Q: What does rev-vdW-DF2 give for Mo4Te7S (Cm) (-3% biaxial strain in the (001) plane)?
A: The mean in-plane stress, positive in tension is -3.558 GPa.

Task: estimate the DFT (r2SCAN) result for In1 N6 Sc5 (Cmmm, orthorhombic) (under biaxial strain of +2% in the (100) plane, other dimensions fixed).
Answer: mean in-plane stress, positive in tension 8.796 GPa

Q: What does DFT-PBEsol give for Bi1 La2 Sb3 (Aem2, orthorhombic) ((001) in-plane biaxial strain of -3%)?
A: The mean in-plane stress, positive in tension is -4.151 GPa.

Task: estimate the DFT-PBE result for Cd4 S3 Se1 (Cm, monoclinic) ((001) in-plane biaxial strain of -3%).
Answer: mean in-plane stress, positive in tension -2.095 GPa

Q: What does DFT-PBEsol give for trigonal PtBi2 (P31m, trigonal) ((0001) in-plane biaxial strain of -3%)?
A: The mean in-plane stress, positive in tension is -3.638 GPa.

Q: What does DFT (r2SCAN) give for Au1 Pd1 Sn8 (C222, orthorhombic) (under biaxial strain of +3% in the (100) plane, other dimensions fixed)?
A: The mean in-plane stress, positive in tension is 3.352 GPa.

Q: What does DFT-PBE give for Ag3 Al8 Cu1 (C222, orthorhombic) (under biaxial strain of +1.6% in the (001) plane, other dimensions fixed)?
A: The mean in-plane stress, positive in tension is 2.855 GPa.

Q: What does DFT-PBEsol give for Co1 Cu1 Sn2 (P-3m1, trigonal) ((11-20) in-plane biaxial strain of -0.8%) (remark: doubtful)?
A: The mean in-plane stress, positive in tension is -1.333 GPa.

Q: What does DFT-PBE give for HfWO5 (Pm) (+3% biaxial strain in the (100) plane, other dimensions held)?
A: The mean in-plane stress, positive in tension is 9.281 GPa.

Task: estimate the DFT-PBEsol result for Bi2 Ga1 Tl1 (P4/mmm, tetragonal) ((001) in-plane biaxial strain of +2%).
Answer: mean in-plane stress, positive in tension 1.147 GPa

Q: What does DFT-PBEsol give for NbZr3O8 (P-4m2) (-3% biaxial strain in the (001) plane, other dimensions held)?
A: The mean in-plane stress, positive in tension is -21.03 GPa.

Q: What does DFT-PBE give for smithsonite (ZnCO3) (R-3c) (-1% biaxial strain in the (10-10) plane) (remark: doubtful)?
A: The mean in-plane stress, positive in tension is -1.776 GPa.

Q: What does DFT (LDA) give for In1 O4 Sc1 Zn1 (R3m, rhombohedral) ((0001) in-plane biaxial strain of +2%)?
A: The mean in-plane stress, positive in tension is 6.145 GPa.

Task: estimate the DFT-PBEsol result for SiO2 (P6222) (-3% biaxial strain in the (0001) plane, other dimensions held).
Answer: mean in-plane stress, positive in tension -8.774 GPa

Q: What does DFT (LDA) give for O4 Ti1 Zr1 (Cmmm, orthorhombic) (under biaxial strain of +3.6% in the (001) plane, other dimensions fixed)?
A: The mean in-plane stress, positive in tension is 14.47 GPa.

Q: What does DFT-PBE give for Ba1 O6 Sr1 Zr2 (Amm2, orthorhombic) ((010) in-plane biaxial strain of +1.5%)?
A: The mean in-plane stress, positive in tension is 3.849 GPa.

Q: What does DFT-PBE give for Co1 Cu1 Si2 (Pmn21, orthorhombic) ((100) in-plane biaxial strain of -0.75%) (remark: doubtful)?
A: The mean in-plane stress, positive in tension is -1.345 GPa.

Task: estimate the rSCAN result for Pt1 Sn4 (Ccce, orthorhombic) ((001) in-plane biaxial strain of +1.5%).
Answer: mean in-plane stress, positive in tension 1.773 GPa

Q: What does DFT-PBEsol give for wurtzite GaN (P63mc) (-1.5% biaxial strain in the (11-20) plane) (remark: doubtful)?
A: The mean in-plane stress, positive in tension is -6.122 GPa.

Task: estimate the MS2 result for Ge6 Si1 Sn5 (P3m1, trigonal) (under biaxial strain of -3% in the (11-20) plane, other dimensions fixed).
Answer: mean in-plane stress, positive in tension -4.984 GPa

Q: What does DFT-PBE give for Cu2 O1 (Pn-3m, cubic) ((001) in-plane biaxial strain of +3%) (remark: doubtful)?
A: The mean in-plane stress, positive in tension is 1.472 GPa.

Task: estimate the DFT-PBEsol result for t-HfO2 ((110) in-plane biaxial strain of -2%).
Answer: mean in-plane stress, positive in tension -10.38 GPa

Q: What does DFT (LDA) give for Ag2 O7 P2 Pd1 (C2/c, monoclinic) ((010) in-plane biaxial strain of +2%)?
A: The mean in-plane stress, positive in tension is 1.992 GPa.

Q: What does DFT-PBE give for Ge1 N4 Si2 (Imma, orthorhombic) ((001) in-plane biaxial strain of -1.6%)?
A: The mean in-plane stress, positive in tension is -8.692 GPa.

Task: estimate the PET-OMat-S (machine-learned potential) result for IrRhCu6 (P-6m2) (+2.4% biaxial strain in the (0001) plane).
Answer: mean in-plane stress, positive in tension 6.119 GPa

Q: What does DFT (LDA) give for Ge1 Si7 (R3m, rhombohedral) ((0001) in-plane biaxial strain of -1.5%)?
A: The mean in-plane stress, positive in tension is -3.404 GPa.

Q: What does DFT-PBE give for Tl2Ba2CuO6 (Cmce) (-1.6% biaxial strain in the (001) plane) (remark: doubtful)?
A: The mean in-plane stress, positive in tension is -2.218 GPa.

Q: What does DFT-PBEsol give for tetragonal PbTiO3 (P4mm, tetragonal) ((001) in-plane biaxial strain of +2.4%) (remark: doubtful)?
A: The mean in-plane stress, positive in tension is 4.699 GPa.

Q: What does DFT (LDA) give for Hg2Zn3SeTe4 (Imm2) (+1.5% biaxial strain in the (001) plane)?
A: The mean in-plane stress, positive in tension is 0.820 GPa.

Q: What does DFT-PBE give for Ge1 O6 Si2 (C222, orthorhombic) (under biaxial strain of +3% in the (001) plane, other dimensions fixed)?
A: The mean in-plane stress, positive in tension is 6.873 GPa.

Q: What does DFT-PBEsol give for La1 Lu1 O3 (P21/m, monoclinic) (under biaxial strain of +2% in the (001) plane, other dimensions fixed)?
A: The mean in-plane stress, positive in tension is 4.715 GPa.

Q: What does DFT (r2SCAN) give for SnGeS2 (Cm) (+0.75% biaxial strain in the (001) plane) (remark: doubtful: it relaxed to a cell whose proportions differ from the given one's by over 8%)?
A: The mean in-plane stress, positive in tension is 0.278 GPa.